Simulation summary

We ran hybrid DFT (HSE06) on silver substituting for bismuth (Ag_{Bi}) (9-fold site) in monoclinic Sr2Bi3 in C2/m (site fraction 1/15) (remark: doubtful: it includes the strain energy of another functional's geometry) and found that its substitutional energy is 0.1 eV.